Compound	Space group	Theory	Result	observed
hexagonal Sc2H2S	P63/mmc	r²SCAN	ρ 3.28 g/cm^3; E_hull (compound itself excluded from the hull) -19 meV per atom; total density of states (TDOS) at EF 0.25 per eV per atom	-
orthorhombic NaGdTi2O6	Cmc21	r²SCAN	ρ 5.39 g/cm^3; E_hull (compound itself excluded from the hull) 39 meV per atom; E_coh per atom 6.43 eV atom⁻¹	-
tetragonal CsTlCu2O2	P-4	r2SCAN+U	ρ 6.12 g/cm^3; E_hull (compound itself excluded from the hull) 48 meV per atom	-
monoclinic calcium metaniobate	C2/m	r2SCAN+U	ρ 4.31 g/cm^3; E_hull (compound itself excluded from the hull) 16 meV per atom	CaNb2O6 (orthorhombic, Pbcn): density 4.78 g/cm³ (single crystal, X-ray density, X-ray diffraction)
orthorhombic CuPd3O4	Fmmm	r2SCAN+U	ρ 7.68 g/cm^3; total density of states (TDOS) at EF 0.139 per eV per atom	-
tetragonal BaZnSnBi	I4/mmm	r2SCAN+rVV10	ρ 7.07 g/cm^3; E_hull (compound itself excluded from the hull) 125 meV per atom; E_coh per atom 2.97 eV atom⁻¹; total density of states (TDOS) at EF 0.32 per eV per atom	-
tetragonal lead diselenide	I4/mcm	r2SCAN+rVV10	ρ 7.56 g/cm^3; E_coh per atom 3.25 eV atom⁻¹	-
triclinic tetratitanium heptoxide	P1	r2SCAN+U	ρ 4.26 g/cm^3; E_hull (compound itself excluded from the hull) 7 meV per atom	Ti4O7 (triclinic, P-1): density 4.32 g/cm³ (X-ray density)
orthorhombic Au2TlSb	Pmc21	r²SCAN	ρ 11.07 g/cm^3; E_coh per atom 2.94 eV atom⁻¹; total density of states (TDOS) at EF 0.17 per eV per atom	-
monoclinic Na3Se4	C2	r2SCAN+rVV10	ρ 3.75 g/cm^3; E_hull (compound itself excluded from the hull) 42 meV per atom; E_coh per atom 2.85 eV atom⁻¹	-
tetragonal Rb3Zn4As4Br	P4/mmm	r²SCAN	ρ 4.79 g/cm^3; E_hull (compound itself excluded from the hull) 21 meV per atom; E_coh per atom 2.42 eV atom⁻¹; total density of states (TDOS) at EF 0.20 per eV per atom	-
TlLaMo2O8	I-4	r²SCAN	ρ 5.97 g/cm^3; E_hull (compound itself excluded from the hull) 22 meV per atom; E_coh per atom 5.76 eV atom⁻¹	-